First-principles data

HoPt<sub>2</sub>In intermetallic in P6<sub>3</sub>/mmc; r2SCAN; DOS(E<sub>F</sub>) (with SOC) 0.54 per eV per atom
calcium platinum arsenide (Ca<sub>3</sub>Pt<sub>2</sub>As<sub>4</sub>) in C2/m; r2SCAN; DOS(E<sub>F</sub>) (with SOC) 0.33 per eV per atom
calcium tin phosphide (Ca<sub>2</sub>SnP) in Cmcm; r2SCAN+rVV10; DOS(E<sub>F</sub>) (with SOC) 0.21 per eV per atom
MgRhSn intermetallic in P4/nmm; r2SCAN; DOS(E<sub>F</sub>) (with SOC) 0.57 per eV per atom
barium yttrium tin oxide (Ba<sub>4</sub>YSn<sub>3</sub>O<sub>12</sub>) in Im-3m; r2SCAN; DOS(E<sub>F</sub>) (with SOC) 0.38 per eV per atom
strontium gold zinc silicide (Sr<sub>2</sub>AuZn<sub>4</sub>Si<sub>3</sub>) in P-4m2; r2SCAN; DOS(E<sub>F</sub>) (with SOC) 0.27 per eV per atom
Ca2AuP2 in C2/m; r2SCAN; DOS(E<sub>F</sub>) (with SOC) 0.08 per eV per atom
hafnium zirconium nitride (Hf<sub>5</sub>ZrN<sub>6</sub>) in C2/m; r2SCAN; DOS(E<sub>F</sub>) (with SOC) 0.29 per eV per atom; cohesive energy per atom with spin-orbit coupling (SOC) 7.26 eV atom⁻¹